Simulation summary

With HSE06-D3(BJ)//r²SCAN+rVV10, we obtain for the reaction Mo(cht)(CO)3 → Mo(cht)(CO)2* + CO (Mo(cht)(CO)3 = tricarbonyl(cycloheptatriene)molybdenum) at a full inhibitor layer of butylphosphonic acid (bound by BuPO3H2 + OH* → PC4H10O3* + H2O; 3.4 per nm²) on amorphous SiO₂ film surface with an areal OH density of 4.1/nm² (1.45 nm² surface unit cell) (remark: not checked against measurements; from a constrained structure, not a true saddle; one patch of a glass that a learned potential made; the slab has a lower form) a transition-state energy relative to the separated reactants of 3.33 eV, an activation barrier from the adsorbed state of 4.11 eV and an increase in TS energy caused by the inhibitor, relative to the uninhibited surface, each at its best site of 2.76 eV. With RPBE//rev-vdW-DF2, we obtain for the reaction Ti(CH3CH(CH3)O)4(g) + 2/3 Si3H8(g) → TiSi2(s) + 4 CH3C(CH3)O(g) + 14/3 H2(g) (remark: this method missed its lab check, putting depositions too far uphill) a ΔEel for the reaction of 4.26 eV, a thermodynamic driving force as ΔG of reaction at 200 °C, each gas at 1 bar of -1.16 eV, a thermodynamic driving force as ΔG of reaction at 300 °C, each gas at 1 bar of -2.12 eV and a thermodynamic driving force as ΔG of reaction at 400 °C, each gas at 1 bar of -3.09 eV. Calculations on Al(NMe2)3 adsorbed on hydroxylated monoclinic HfO2(-111), with 2.3 terminal OH and 2.3 bridging OH per nm² (adsorbed without dissociation, 0.76/nm²) with r²SCAN+rVV10 yield a shortest bond length between an N atom of the adsorbate and an Hf atom of the surface of 2.37 Å, a shortest bond length between an Al atom of the adsorbate and an O atom of the surface of 1.81 Å, a largest Δr(Al–N) upon adsorption of 0.188 Å and a largest Δr(C–N) upon adsorption of 0.042 Å. With transition-state theory on HSE06-D3(BJ)//r²SCAN+rVV10, we obtain for MoO2Cl2 adsorbed on a full inhibitor layer of pivalic acid (bound by tBuCOOH + NH2* → C5H9O2* + NH3; 3.4 per nm²), less one molecule per cell, on a-Si₃N₄ with 4.3 NH₂/nm² and 4.3 NH/nm² (1.16 nm² surface unit cell) (remark: not checked against measurements; one patch of a glass that a learned potential made; the slab has a lower form; with estimated vibrations) an Arrhenius activation energy of molecular desorption at 400 °C of 1.15 eV, a log10 of the first-order rate constant for molecular desorption in s⁻¹ at 250 °C of 7.9, a log10 of the first-order rate constant for molecular desorption in s⁻¹ at 400 °C of 10.4 and a log10 of the first-order rate constant for molecular desorption in s⁻¹ at 550 °C of 11.9. With B2GP-PLYP-D3(BJ)//ωB97X-D3(BJ), we obtain for the gas-phase ion-pair process e⁻ + TaCl₃(NH₂) → TaCl₃⁺ + NH₂⁻ + e⁻ (remark: not checked against measurements) a thermochemical threshold at 0 K of 10.96 eV. Calculations on an isolated He⁰–Hg⁰ atom pair (lowest unrestricted SCF solution located) with scalar-relativistic r²SCAN yield a net number of unpaired spins at a separation of 2.4 Å of 0.00, a net number of unpaired spins at a separation of 2.6 Å of 0.00, a net number of unpaired spins at a separation of 2.8 Å of 0.00 and a net number of unpaired spins at a separation of 3 Å of 0.00. Calculations on the reaction SiMe3Cl → SiMe3* + Cl* (dissociative adsorption) on clean buckled-dimer Si(100)-p(2×2) (surface cell area 1.18 nm²) with rev-vdW-DF2//r²SCAN+rVV10 (remark: r2SCAN+rVV10 missed its lab check on barriers) yield an activation energy from the adsorbed state of 0.36 eV, a transition-state energy relative to the separated reactants of -0.29 eV, an activation energy of the reverse reaction of 1.80 eV and an effective energy barrier (largest climb from any state to any later state on the path) of 0.36 eV. With transition-state theory on PBE0-D3(BJ), we obtain for the gas-phase reaction TeHF → Te + HF (remark: not checked against measurements; the products need a change of spin) a log10 k∞ (s⁻¹) at 200 °C of -6.7, a log10 k∞ (s⁻¹) at 300 °C of -3.2 and a log10 k∞ (s⁻¹) at 400 °C of -0.7. With r²SCAN+rVV10//rev-vdW-DF2, we obtain for H–H bond breaking (H₂* → 2 H*) on Ir(111) at an acac precoverage of 3.1 per nm² (1.61 nm² cell, acac: acetylacetonate) (remark: the same calculation in rev-vdW-DF2 missed its lab check on clean surfaces' barriers; the layer rearranges into a lower form than its reference; the layer has a lower arrangement that the search missed; the search may have missed a lower arrangement of the layer; no saddle, as the path falls straight to the products; the top lies below the separated reactants or products) a proposed-path E_max relative to infinitely separated product adsorbates of 0.57 eV. Calculations on the gas-phase oxidative addition IrCl(CO)2 + H2 → IrH2Cl(CO)2 with ωB97M-V//ωB97X-D3(BJ) yield a transmission coefficient κ (Eckart tunneling, highest TS, 100 °C) of 1, a transmission coefficient κ (Eckart tunneling, highest TS, 200 °C) of 1, a transmission coefficient κ (Eckart tunneling, highest TS, 300 °C) of 1 and a transmission coefficient κ (Eckart tunneling, highest TS, 400 °C) of 1. With r2SCAN, we obtain for N on O's site in amorphous In-Zn oxide (In:Zn = 1:3) (at an O site originally bonded to Zn at 1.92 Å, Zn at 2.15 Å, In at 2.17 Å, In at 2.43 Å, Fermi level at the conduction band minimum, against ½N2 and ½O2) (remark: a learned potential made the glass; not checked against measurements, and a related check on crystals missed; one site in one model; includes a lasting rearrangement of the glass) a formation energy at charge -1 of 4.04 eV. Calculations on the gas-phase reaction Si(OMe)3(hfac) → Si(OMe)3 + hfac (hfac: hexafluoroacetylacetonato) with PBE0-D3(BJ) yield a shortest Si-O distance to the leaving ligand in the reactant of 1.667 Å, a max. Si-O bond length, leaving ligand in reactant of 3.250 Å, a summed Wiberg-Mayer bond order to the departing ligand of 0.64, a relaxed bond stiffness (inverse compliance) of the bond being cleaved of 377 N/m, a net Bader charge on the leaving group in the reactant of -0.86 e and a non-ZPE-corrected dissociation energy to fragments in their unrelaxed geometries of 506 kJ mol⁻¹. With rev-vdW-DF2//r²SCAN+rVV10, we obtain for H2 adsorbed on fluorinated β-Ga2O3(010), with 2.9 terminal F and 8.7 bridging F per nm² (coverage 0.73 per nm², intact) (remark: not checked against measurements; the surface is metastable, as it has a lower form) an Ead (negative values indicate attraction to the surface) of -0.17 eV. With harmonic transition-state theory on RPBE//rev-vdW-DF2, we obtain for the reaction RhCl(CO)2* → Rh(CO)2* + Cl* on Rh(111) precovered with 3.0 Cl per nm² (1.01 nm² cell) (remark: may be too fast, as any rise to the separated fragments isn't counted) a log10 of the rate constant of the forward reaction in s⁻¹ at 200 °C of 8.2, a log10 of the rate constant of the forward reaction in s⁻¹ at 300 °C of 8.9, a log10 of the rate constant of the forward reaction in s⁻¹ at 400 °C of 9.5 and a log10 of the reactive sticking probability at 300 °C, assuming no blocking by the layer of 0.0. With PW6B95-D3(BJ)//ωB97X-D3(BJ), we obtain for gaseous Rh(SiH3)Cl2 an ES − ET of 16.1 kJ mol⁻¹. Calculations on the gas-phase reaction Cu(dmap)2 + H2O → Cu(OH)(dmap) + Hdmap (dmap: 1-dimethylamino-2-propoxo) with ωB97M(2)//PBE0-D3(BJ) (remark: not checked against measurements; the saddle lies below the separated products; the barrier from the reactants' complex may be much higher) yield an apparent enthalpy barrier of the single step at 298 K, relative to infinitely separated reactants of 8.5 kJ mol⁻¹.